- Cu (Fm3̄m), Bi on Cu's site at the top of the slip by 1/2[1-10] on (110): PBEsol on r2SCAN geometries (remark: not checked against measurements) segregation energy (on the site nearest the fault plane, negative if bound) -0.448 eV
- Ru (Fm3̄m), Sc on Ru's site at the intrinsic stacking fault on (111): RPBE on rescaled r2SCAN geometries (VASP) (remark: not checked against measurements) segregation energy (on the site nearest the fault plane, negative if bound) 0.435 eV, segregation energy (on the lowest site near the fault, negative if bound) -0.104 eV
- SiC (F4̄3m), S on C's site at the antiphase boundary on (110), after sliding sideways from the ideal structure, charge 0: DFT-r2SCAN (remark: not checked against measurements; the reference site may not be converged; the charge may not stay on the guest) segregation energy (on the site nearest the fault plane, negative if bound) -0.394 eV
- Si (Fd-3m), Sc on Si's site at the intrinsic stacking fault on (111), charge -1: HSE06 on r2SCAN geometries (VASP) (remark: not checked against measurements) segregation energy (on the site nearest the fault plane, negative if bound) -0.154 eV